DFT results

r2SCAN meta-GGA predicts that the neutral v_Mn defect in MnVTa (Imma) (36-atom cell) (remark: doubtful: the cells may be in different spin or electronic states, so their differences needn't come from the stated change) has a mean density of states in a window of roughly ±0.4 eV centred on E_F of 0.879 states/eV per atom.
r2SCAN meta-GGA gives Li substituting for Pd (site 1 of 3) in La4Pd3Ag (Pmm2) (1 in 12) a unit-cell parameter a of 4.022 Å, a lattice constant b of 4.831 Å, a cell parameter along the c axis of 10.99 Å, a mean distance between the dopant and its 9 nearest neighbours of 3.203 Å and a ΔV/V (per-atom volumes) of 1.054 %.
r2SCAN meta-GGA gives a neutral O interstitial in NiCO3 (R-3c) (40-atom cell) (remark: not the ground state) a maximum change in position of a host atom of 0.711 Å.
PET-OMat-S (machine-learned potential) predicts that the Al_Zn defect (next to 2 Pt and 1 Zn) in Zn3PtY2 (Pmm2) (1 in 24) has an energy of substitution of -0.28 eV.